Simulation summary

wurtzite AlN co-doped with Zn (33.3% of cation sites) and Ta (16.7% of cation sites), stress-free, one quasi-random Al24Zn16Ta8N48 cell by LDA (remark: not checked against measurements) -> lattice constant a 3.202 Å, lattice constant c 5.003 Å